Computed values

Formula & Case & Theory & Remark & Binding energy Eb of the aluminum 2p3/2 level with respect to the vacuum level of the surface without adsorbates (calibrated to one measured line) [eV] \\
\hline
amorphous Al2O3 with 7.2 F per nm² & surface Al atom (bonded to 3 O and F, and to Cl of the adsorbate; 3.0 Å below the adsorbate-free surface's top heavy atom) beside reacted HfCl4 (split into Cl3Hf (on F and O) and Cl (on Al)), coverage 0.90 per nm² & PBEsol ΔSCF on r2SCAN+rVV10 geometries & its lab check passed, but had no case like this; one small patch, and a learned potential made the glass; the surface is metastable, as it has a lower form; its calibration, in a metal, may not carry over; other products may be lower & 80.76 \\